First-principles data

We ran r2SCAN meta-GGA on MnZr3 (space group P4/mmm) and found that its real part of the dielectric constant at a wavelength of 633 nm is -6.9 and its dielectric loss factor ε″ at 633 nm wavelength is 18.
We ran r²SCAN+U on BaNdCo2O5 (space group P4/mmm) and found that its real part of the dielectric constant at a wavelength of 633 nm is 3.9 and its dielectric loss factor ε″ at 633 nm wavelength is 0.81.
We ran r2SCAN meta-GGA on Ca3Zn2In (space group P4/mmm) and found that its real part of the dielectric constant at a wavelength of 633 nm is -4.2 and its dielectric loss factor ε″ at 633 nm wavelength is 11.
When InPt2SrGe (space group P21/m) is calculated with r2SCAN meta-GGA, the real part of the dielectric constant at a wavelength of 633 nm is -6.4 and the dielectric loss factor ε″ at 633 nm wavelength is 14.
When GaIrNiTi (space group I-4m2) is calculated with r2SCAN meta-GGA, the real part of the dielectric constant at a wavelength of 633 nm is 11 and the dielectric loss factor ε″ at 633 nm wavelength is 26.
We ran r2SCAN meta-GGA on Cu5Ni5Y2 (space group Pmmm) and found that its real part of the dielectric constant at a wavelength of 633 nm is -5.2 and its dielectric loss factor ε″ at 633 nm wavelength is 18.
We ran r2SCAN meta-GGA on GaZnRhCr (space group F-43m) and found that its real part of the dielectric constant at a wavelength of 633 nm is 4.4 and its dielectric loss factor ε″ at 633 nm wavelength is 15.
When Y4Pd15In (space group P4/mmm) is calculated with r2SCAN meta-GGA, the real part of the dielectric constant at a wavelength of 633 nm is 13 and the dielectric loss factor ε″ at 633 nm wavelength is 19.
We ran r2SCAN meta-GGA on Ta8Pt (space group Fmmm) and found that its real part of the dielectric constant at a wavelength of 633 nm is -7.1 and its dielectric loss factor ε″ at 633 nm wavelength is 25.
When Mg2InGa6 (space group Immm) is calculated with r2SCAN meta-GGA, the real part of the dielectric constant at a wavelength of 633 nm is -12 and the dielectric loss factor ε″ at 633 nm wavelength is 39.
When D019 WIr3 (space group P63/mmc) is calculated with r2SCAN meta-GGA, the real part of the dielectric constant at a wavelength of 633 nm is 16 and the dielectric loss factor ε″ at 633 nm wavelength is 30.
We ran r2SCAN meta-GGA on SnIn2Ag5 (space group I4/mmm) and found that its real part of the dielectric constant at a wavelength of 633 nm is -21 and its dielectric loss factor ε″ at 633 nm wavelength is 19.